{"formula": "GdRuGeSi", "sg": "Immm", "xc": "PBE+U", "formation energy [eV per atom]": -0.7}